First-principles data

* I4̄2d ZnSnAs₂ (100)/F4̄3m GaSb (100) junction, coincidence cell 2: r²SCAN+rVV10 min. cross-interface atomic distance 2.48 Å
* Im3̄m Ir₃Ge₇ (100)/Fm3̄m MgO (100) junction: r²SCAN+rVV10 smallest cross-interface atomic separation 2.23 Å, interface dipole 1.93 eV
* Ibam V₆Si₅ (010)/P3̄1m CdAs₂O₆ (101̄0) junction: r²SCAN+rVV10 smallest cross-interface atomic separation 1.68 Å, interface dipole -2.52 eV
* Fd3̄m PrMg₂ (110)/Ia3̄ In₂O₃ (110) junction: r²SCAN+rVV10 smallest cross-interface atomic separation 1.95 Å, interface dipole -0.61 eV
* I4/mmm MoSi₂ (001)/P2₁/c La₂SiO₅ (010) junction: r²SCAN+rVV10 smallest cross-interface atomic separation 1.66 Å, interface dipole 1.86 eV
* Pm3̄m PdCu₃ (110)/Fm3̄m CdF₂ (110) junction: r²SCAN+rVV10 smallest cross-interface atomic separation 2.02 Å, interface dipole 0.31 eV
* P63/mmc Sr(0001) on R-3m CaUO4(01-12): r²SCAN+rVV10 smallest cross-interface atomic separation 2.37 Å, interface dipole -1.73 eV
* Pnma TiSi(001) on P-3m1 ZrSe2(0001): r²SCAN+rVV10 smallest cross-interface atomic separation 2.45 Å, interface dipole -1.24 eV